Simulation summary

crystal  space group  theory  distance to the next valence band [eV]
Cs₆NiSi₂S₈  P1̄  r2SCAN+rVV10  0.01